First-principles data

amorphous Ga2O3, one Kr atom, at one cell's bottleneck, in a ring of 6 Ga and 6 O atoms, centred 1.96 Å from the nearest atom of the undisturbed glass, closest contact Kr to O 2.52 Å | r²SCAN+rVV10 (remark: not checked against measurements; a learned potential made the glass; bonds of the glass change; the barrier is only a lower bound for its path; a lower path may be missing) | ETS − E_gas for permeation (TS: highest point of the easiest path through the glass, gas: free-gas reference state): 4.70 eV | activation energy for diffusion, from the most stable site to the top of the easiest path through the glass: 3.49 eV | change in the permeation barrier due to zero-point motion: 0.02 eV
Na2Si2O5 (amorphous), one Ar atom, at one cell's bottleneck, in a ring of 3 Na, 3 Si and 6 O atoms, centred 1.04 Å from the nearest atom of the undisturbed glass, closest contact Ar to Na 2.58 Å | rev-vdW-DF2 on r²SCAN+rVV10 geometries (remark: not checked against measurements; a learned potential made the glass; bonds of the glass change) | ETS − E_gas for permeation (TS: highest point of the easiest path through the glass, gas: free-gas reference state): 1.93 eV | activation energy for diffusion, from the most stable site to the top of the easiest path through the glass: 1.90 eV
Sc2O3 (amorphous), one Ne atom | PBE0-D3(BJ) on r²SCAN+rVV10 geometries (remark: not checked against measurements; a learned potential made the glass; in some cells one of the path's saddles is unconfirmed, so the barrier may be too low, or a lower path may be missing, or the gas only turns or shifts at the saddle) | overall permeation barrier along the optimal minimum-energy path (MEP) through the glass, referenced to the isolated gas species (5-cell median): 2.70 eV | energy barrier for diffusion along the easiest path through the glass (highest point minus lowest-energy site, median of 5 supercells): 1.84 eV
Zr2Al2O7 (amorphous), one Kr atom, in the limiting constriction of one cell, whose centre lies 1.89 Å from the nearest atom of the undistorted network, shortest contact 2.47 Å for Kr···O | r²SCAN on r²SCAN+rVV10 geometries (remark: not checked against measurements; a learned potential made the glass; bonds of the glass change; a lower path may be missing) | ETS − E_gas for permeation (TS: highest point of the easiest path through the glass, gas: free-gas reference state): 6.52 eV | activation energy for diffusion, from the most stable site to the top of the easiest path through the glass: 4.46 eV
ZrSiO4 (amorphous), one Ne atom, at one cell's bottleneck, in a ring of 5 Zr, 4 Si and 9 O atoms, centred 2.06 Å from the nearest atom of the undisturbed glass, closest contact Ne to O 2.34 Å | PBE0-D3(BJ) on r²SCAN+rVV10 geometries (remark: not checked against measurements; a learned potential made the glass) | ETS − E_gas for permeation (TS: highest point of the easiest path through the glass, gas: free-gas reference state): 0.90 eV | activation energy for diffusion, from the most stable site to the top of the easiest path through the glass: 0.82 eV
BSG dielectric containing four boron atoms per 15 silicon atoms (represented by Si30B8O72), one NH3 molecule | rev-vdW-DF2 on r²SCAN+rVV10 geometries (remark: not checked against measurements; the glass is a bond-switching model; in some cells a lower path may be missing) | overall permeation barrier along the optimal minimum-energy path (MEP) through the glass, referenced to the isolated gas species (5-cell median): 0.64 eV | energy barrier for diffusion along the easiest path through the glass (highest point minus lowest-energy site, median of 5 supercells): 1.67 eV
GeSe2 (amorphous), one H2O molecule, at one cell's bottleneck, in a ring of 10 Ge and 10 Se atoms, centred 2.46 Å from the nearest atom of the undisturbed glass, closest contact H to Se 2.33 Å | r²SCAN+rVV10 (remark: not checked against measurements; a learned potential made the glass; one of the path's saddles is unconfirmed, so the barrier may be too low) | ETS − E_gas for permeation (TS: highest point of the easiest path through the glass, gas: free-gas reference state): -0.08 eV | activation energy for diffusion, from the most stable site to the top of the easiest path through the glass: 0.58 eV | change in the permeation barrier due to zero-point motion: 0.05 eV
amorphous As2Se3, one N2 molecule, at one cell's bottleneck, centred 2.2 Å from the nearest atom of the undisturbed glass, closest contact N to As 2.96 Å | r²SCAN on r²SCAN+rVV10 geometries (remark: not checked against measurements; a learned potential made the glass; a lower path may be missing) | ETS − E_gas for permeation (TS: highest point of the easiest path through the glass, gas: free-gas reference state): 1.12 eV | activation energy for diffusion, from the most stable site to the top of the easiest path through the glass: 1.04 eV
GeS2 (amorphous), one triplet O2 molecule, at one cell's bottleneck, in a ring of 9 Ge and 9 S atoms, centred 2.48 Å from the nearest atom of the undisturbed glass, closest contact O to S 3.00 Å | PBE0-D3(BJ) on r²SCAN+rVV10 geometries (remark: not checked against measurements; a learned potential made the glass; the search can miss sites where the gas takes an electron or reacts; the top is approximate, as no saddle converged) | ETS − E_gas for permeation (TS: highest point of the easiest path through the glass, gas: free-gas reference state): 0.20 eV | activation energy for diffusion, from the most stable site to the top of the easiest path through the glass: 0.41 eV
WO3 (amorphous), one N2 molecule, in the limiting constriction of one cell, whose centre lies 3.27 Å from the nearest atom of the undistorted network, shortest contact 3.15 Å for N···O | PBE0-D3(BJ) on r²SCAN+rVV10 geometries (remark: not checked against measurements; a learned potential made the glass; its cells are open ones, with large voids; the gas only turns or shifts at the saddle; a lower path may be missing; the top is approximate, as no saddle converged) | ETS − E_gas for permeation (TS: highest point of the easiest path through the glass, gas: free-gas reference state): -0.19 eV | activation energy for diffusion, from the most stable site to the top of the easiest path through the glass: 0.12 eV
amorphous Y2O3, one He atom | r²SCAN on r²SCAN+rVV10 geometries (remark: not checked against measurements; a learned potential made the glass; in some cells counted from a lower form of the glass) | overall permeation barrier along the optimal minimum-energy path (MEP) through the glass, referenced to the isolated gas species (5-cell median): 1.46 eV | energy barrier for diffusion along the easiest path through the glass (highest point minus lowest-energy site, median of 5 supercells): 1.13 eV
amorphous TiSi2O6, one He atom, at one cell's bottleneck, in a ring of 3 Ti, 4 Si and 7 O atoms, centred 2.07 Å from the nearest atom of the undisturbed glass, closest contact He to O 2.25 Å | r²SCAN on r²SCAN+rVV10 geometries (remark: not checked against measurements; a learned potential made the glass) | ETS − E_gas for permeation (TS: highest point of the easiest path through the glass, gas: free-gas reference state): 0.30 eV | activation energy for diffusion, from the most stable site to the top of the easiest path through the glass: 0.30 eV
Si22C22O33H66 model of organosilicate glass (SiCOH) with a methyl-to-silicon ratio of 1, one NO molecule, in the limiting constriction of one cell, whose centre lies 1.57 Å from the nearest atom of the undistorted network, shortest contact 2.27 Å for N···H | r²SCAN on r²SCAN+rVV10 geometries (remark: not checked against measurements; the glass is a bond-switching model; the search can miss sites where the gas takes an electron or reacts; what the saddle joins is unconfirmed; the top is approximate, as no saddle converged) | ETS − E_gas for permeation (TS: highest point of the easiest path through the glass, gas: free-gas reference state): 0.52 eV | activation energy for diffusion, from the most stable site to the top of the easiest path through the glass: 0.55 eV
amorphous InGaZnO4, one Kr atom, at one cell's bottleneck, centred 1.62 Å from the nearest atom of the undisturbed glass, closest contact Kr to Zn 2.59 Å | rev-vdW-DF2 on r²SCAN+rVV10 geometries (remark: not checked against measurements; a learned potential made the glass; bonds of the glass change; a lower path may be missing) | ETS − E_gas for permeation (TS: highest point of the easiest path through the glass, gas: free-gas reference state): 4.68 eV | activation energy for diffusion, from the most stable site to the top of the easiest path through the glass: 2.53 eV
amorphous HfAl2O5, one Kr atom, at one cell's bottleneck, in a ring of 5 Al and 5 O atoms, centred 1.17 Å from the nearest atom of the undisturbed glass, closest contact Kr to Al 2.48 Å | r²SCAN on r²SCAN+rVV10 geometries (remark: not checked against measurements; a learned potential made the glass; bonds of the glass change; a lower path may be missing) | ETS − E_gas for permeation (TS: highest point of the easiest path through the glass, gas: free-gas reference state): 6.40 eV | activation energy for diffusion, from the most stable site to the top of the easiest path through the glass: 4.39 eV
amorphous AlN, one Ar atom, at one cell's bottleneck, in a ring of 6 Al and 6 N atoms, centred 1.68 Å from the nearest atom of the undisturbed glass, closest contact Ar to N 2.36 Å | r²SCAN+rVV10 (remark: not checked against measurements; a learned potential made the glass; bonds of the glass change; a lower path may be missing) | ETS − E_gas for permeation (TS: highest point of the easiest path through the glass, gas: free-gas reference state): 7.47 eV | activation energy for diffusion, from the most stable site to the top of the easiest path through the glass: 4.12 eV | change in the permeation barrier due to zero-point motion: 0.04 eV
SnO2 (amorphous), one H2O molecule, at one cell's bottleneck, in a ring of 5 Sn and 5 O atoms, centred 0.96 Å from the nearest atom of the undisturbed glass, closest contact H to O 1.33 Å | rev-vdW-DF2 on r²SCAN+rVV10 geometries (remark: not checked against measurements; a learned potential made the glass; bonds of the glass change; for the intact gas, which may also react with the glass; the barrier is only a lower bound for its path) | ETS − E_gas for permeation (TS: highest point of the easiest path through the glass, gas: free-gas reference state): 2.52 eV | activation energy for diffusion, from the most stable site to the top of the easiest path through the glass: 2.98 eV
amorphous LaAlO3, one Ar atom, at one cell's bottleneck, in a ring of 5 Al and 5 O atoms, centred 1.63 Å from the nearest atom of the undisturbed glass, closest contact Ar to O 2.51 Å | rev-vdW-DF2 on r²SCAN+rVV10 geometries (remark: not checked against measurements; a learned potential made the glass; bonds of the glass change; one of the path's saddles is unconfirmed, so the barrier may be too low) | ETS − E_gas for permeation (TS: highest point of the easiest path through the glass, gas: free-gas reference state): 3.21 eV | activation energy for diffusion, from the most stable site to the top of the easiest path through the glass: 2.58 eV
amorphous Nb2O5, one Kr atom, at one cell's bottleneck, in a ring of 7 Nb and 7 O atoms, centred 1.97 Å from the nearest atom of the undisturbed glass, closest contact Kr to O 2.72 Å | PBE0-D3(BJ) on r²SCAN+rVV10 geometries (remark: not checked against measurements; a learned potential made the glass; bonds of the glass change) | ETS − E_gas for permeation (TS: highest point of the easiest path through the glass, gas: free-gas reference state): 3.15 eV | activation energy for diffusion, from the most stable site to the top of the easiest path through the glass: 2.56 eV
amorphous GeSe, one He atom, at one cell's bottleneck, centred 2.15 Å from the nearest atom of the undisturbed glass, closest contact He to Se 2.60 Å | r²SCAN+rVV10 (remark: not checked against measurements; a learned potential made the glass) | ETS − E_gas for permeation (TS: highest point of the easiest path through the glass, gas: free-gas reference state): 0.58 eV | activation energy for diffusion, from the most stable site to the top of the easiest path through the glass: 0.59 eV | change in the permeation barrier due to zero-point motion: 0.05 eV